diamond-cubic Ge (space group Fd-3m), vacancy of Ge next to interstitial F, at the measured lattice, charge 0, spin 1/2, about Cs symmetry, nucleus: Ge with 3 Ge at 2.43 to 2.46 Å and 1 F at 2.80 Å, with the most spin by r2SCAN on HSE06 geometries (remark: sensitive to the k-mesh; the isotropic part lacks core polarization) → isotropic ⁷³Ge hyperfine constant -183 MHz, anisotropic ⁷³Ge hyperfine coupling constant b (A∥ = a + 2b) -22.9 MHz